Ti6NbMoC4 (R3m), neutral Nb-on-Ti antisite (site 2 of 2), 24-atom cell, from the pure elements by r2SCAN+SOC (remark: doubtful: it includes the strain energy of another functional's geometry) -> formation energy 0.41 eV
indium aluminum nitride (In3Al2N5) (R-3m), neutral vacancy on the N sublattice (VN) (site 3 of 3), 40-atom cell, from the pure elements by DFT (r2SCAN) -> formation energy 3.17 eV